The neutral point defect $\mathrm{V_{Hf}}$ in HfZrSe$_3$Te (space group P3m1) (24-atom cell, μ$_i$ = μ$_i$(pure element)) was studied in LDA (remark: doubtful: it includes the strain energy of another functional's geometry), where its formation energy equals 4.78 eV.
The (11$\bar{2}$0) surface of MgHg$_2$S$_2$Se (space group P3m1) (8.4 Å thick film) was studied in PBE (remark: doubtful: it includes the strain energy of another functional's geometry), where its surface energy equals 0.29 J/m2.
Within PBEsol, the neutral point defect $\mathrm{As_{Ga}}$ (site 3 of 5) in Ga$_5$AlAs$_6$ (space group P3m1) (36-atom cell, μ$_i$ = μ$_i$(pure element)) (remark: doubtful) is found to have a formation energy of 1.91 eV.
Within EAM (force field), Fe$_8$Co$_4$Ni$_3$Pd (space group Pmm2) is found to have a bulk modulus of 142 GPa.